First-principles data

We ran vdW-DF2 on TiRu₂IrO₈ (P2/m, no. 10) and found that its density of states within about 0.4 eV of the Fermi level is 0.621 states/eV per atom.

We ran PBE on La₇Ir₃ (P6₃mc, no. 186) and found that its density of states within about 0.4 eV of the Fermi level is 1.110 states/eV per atom.

When W3VGeSi7 (I4mm) is calculated with r2SCAN, the density of states within about 0.4 eV of the Fermi level is 0.242 states/eV per atom.

When ZrP₂ (Pnma, no. 62) is calculated with PBEsol, the density of states within about 0.4 eV of the Fermi level is 0.177 states/eV per atom.

We ran PBEsol on Ta₃NbS₁₀ (P4mm, no. 99) and found that its density of states within about 0.4 eV of the Fermi level is 0.448 states/eV per atom.

We ran PBE+D3(BJ) on VW₃S₄Se₄ (P3m1, no. 156) and found that its density of states within about 0.4 eV of the Fermi level is 0.161 states/eV per atom, its spin polarisation near the Fermi level is -21.27 % and its largest spin moment on one atom is 0.741 μB.

We ran PBE on HfSnO2 (P321) and found that its density of states within about 0.4 eV of the Fermi level is 0.410 states/eV per atom.

We ran PBE on Sn (Pm-3m) and found that its density of states within about 0.4 eV of the Fermi level is 0.581 states/eV per atom.

When WRu₃O₈ (C2/m, no. 12) (-4.5% biaxial strain in the (010) plane, other dimensions held) is calculated with PBEsol (remark: doubtful: the cells may differ in a second way, such as a distortion that only some of them made, so their differences needn't come from the stated change), the density of states within about 0.4 eV of the Fermi level is 0.547 states/eV per atom, the energy relative to the unstrained cell is 88.40 meV/atom and the mean in-plane stress, positive in tension is -28.76 GPa.

When Ta₄Nb₄SiCN₄ (C222, no. 21) is calculated with r2SCAN, the density of states within about 0.4 eV of the Fermi level is 0.392 states/eV per atom.

We ran AM05 on SiZrCrN₃ (P3m1, no. 156) and found that its density of states within about 0.4 eV of the Fermi level is 0.274 states/eV per atom and its largest spin moment on one atom is 2.398 μB.

We ran PBEsol on TaNbC2 (Cm) (+0.5% uniaxial strain along [001]) and found that its density of states within about 0.4 eV of the Fermi level is 0.336 states/eV per atom, its energy relative to the unstrained cell is 0.410 meV/atom and its uniaxial stress, positive in tension is 2.404 GPa.

When Mo₂CrN₃ (R3̄, no. 148) is calculated with PBE, the density of states within about 0.4 eV of the Fermi level is 0.554 states/eV per atom, the spin polarisation near the Fermi level is 9.53 % and the largest spin moment on one atom is 0.892 μB.

When RuPdNi₂Si₈ (P4/mmm, no. 123) is calculated with BLYP, the density of states within about 0.4 eV of the Fermi level is 0.263 states/eV per atom.

We ran LAK on Nb3MoS5Se3 (Pm) (remark: doubtful) and found that its density of states within about 0.4 eV of the Fermi level is 0.584 states/eV per atom.

We ran PBE+U+D3(BJ) on InCuO (Cmme, no. 67) and found that its density of states within about 0.4 eV of the Fermi level is 0.130 states/eV per atom.